Computed values

1. tetragonal CaHfIr (P4/nmm), Ta$_\text{Hf}$, 1/8 substitution: PET-OMAD-S (machine-learned potential) substitution energy E$_{sub}$ 0.71 eV